[r2SCAN+rVV10] Cu_6 on clean MgO(100), minimum-energy piled-up or vertical arrangement: d_min(Cu-Cu) in the cluster = 2.32 Å, nearest-neighbor distance to a surface O atom = 2.01 Å, overall charge state of the cluster from Bader charge analysis = -0.39 e, Σm_Hirshfeld over the cluster atoms (spin only) = 0.0 μB, cluster–substrate binding energy excluding the relaxation of the detached cluster (positive = bound) = 3.94 eV
[r2SCAN+rVV10] a 4-atom Cu cluster on monolayer MoS2, lowest flat-lying form: d_min(Cu-Cu) in the cluster = 2.27 Å, nearest-neighbor distance to a surface S atom = 2.18 Å, overall charge state of the cluster from Bader charge analysis = 0.61 e, Σm_Hirshfeld over the cluster atoms (spin only) = 0.0 μB, cluster–substrate binding energy excluding the relaxation of the detached cluster (positive = bound) = 2.91 eV
[r2SCAN+rVV10] 5-atom Cu cluster on the clean buckled-dimer Ge(100)-p(2×2) surface, minimum-energy piled-up or vertical arrangement (remark: may include a change of the surface itself; an atom lies within the surface): d_min(Cu-Cu) in the cluster = 2.39 Å, nearest-neighbor distance to a surface Ge atom = 2.42 Å, overall charge state of the cluster from Bader charge analysis = 0.45 e, Σm_Hirshfeld over the cluster atoms (spin only) = 0.0 μB, cluster–substrate binding energy excluding the relaxation of the detached cluster (positive = bound) = 9.16 eV
[r2SCAN+rVV10] 3-atom copper cluster on the (111) surface of silicon, each top Si atom capped by one H, minimum-energy piled-up or vertical arrangement: d_min(Cu-Cu) in the cluster = 2.28 Å, nearest-neighbor distance to a surface H atom = 1.63 Å, Σm_Hirshfeld over the cluster atoms (spin only) = 0.0 μB, cluster–substrate binding energy excluding the relaxation of the detached cluster (positive = bound) = 3.05 eV